Simulation summary

- Mn9(PO4)8 (P-1): r2SCAN+U opposite-spin valence band edge below the VBM 0.50 eV, conduction band edge splitting ΔEc between spin channels 0.64 eV
- Ag3Mg2RuO6 (C2/m): r2SCAN meta-GGA mean combined spin moment of each Ru atom and the polarization it induces 3 Bohr magnetons
- C14H16N10O8S2 (P-1): r2SCAN+rVV10 E_above_hull 431 meV per atom, cohesive energy 4.57 eV per atom, density 1.65 g cm⁻³
- YCuF5 (C2/c): r2SCAN meta-GGA shear modulus of elasticity 31.0 GPa, E 82.7 GPa, Poisson ratio 0.34, density 4.07 g cm⁻³, K 80.7 GPa, universal anisotropy index A^U 3.9